near-interfacial C DB (three back bonds to Si) with added H in model 2 of a stack of SiO2 on {0001}-oriented 4H-SiC, d = 0.9 Å into 4H-SiC, interface 2: SiO2/C-face 4H-SiC(000-1)
functional: DFT-HSE06
remark: one site in one model; a lower structure may be missing; this method missed its lab check
binding energy (positive if bound) relative to interstitial H 7.2 Å into the 4H-SiC (Fermi level at the VBM of 4H-SiC): 2.79 eV
binding energy (positive if bound) relative to interstitial H 7.2 Å into the 4H-SiC (Fermi level at mid-gap of 4H-SiC): 4.36 eV
binding energy (positive if bound) relative to interstitial H 7.2 Å into the 4H-SiC (Fermi level at the CBM of 4H-SiC): 2.06 eV